First-principles data

1. 3C-SiC:Al (F-43m, 1.56% of C sites, [Al] = 7.6×10²⁰ cm⁻³), periodic array of neutral dopants, at the undoped r2SCAN lattice, no spin-orbit coupling: LAK on r2SCAN geometries (remark: not checked against measurements) dopant scattering potential for holes (rms matrix element times cell volume, between states 0.62 Å⁻¹ apart and 0.14 eV from the band edge) 24 eV Å³
2. B–Cl bond scission of BCl* to B* + Cl* over Rh(211): r2SCAN+rVV10//rev-vdW-DF2 (remark: the same calculation in rev-vdW-DF2 missed its lab check; the slab's lower magnetic state isn't used) activation barrier from the adsorbed reactant 0.22 eV
3. N on O's site in amorphous In-Ga-Zn oxide (In:Ga:Zn = 5:1:3), at an O site originally bonded to Ga at 1.79 Å, Zn at 1.88 Å, In at 2.10 Å, Fermi level at the conduction band minimum, against ½N2 and ½O2: DD-PBE0 (remark: a learned potential made the glass; not checked against measurements, and a related check on crystals missed; one site in one model) formation energy (charge +1) 5.08 eV, formation energy (charge -1) 4.57 eV
4. SiH2(NEt2)2 adsorbed on a free sheet of graphene, coverage 0.77 per nm², intact: r2SCAN+rVV10 net Bader charge on the adsorbate 0.00 e, work function change on adsorption -0.06 eV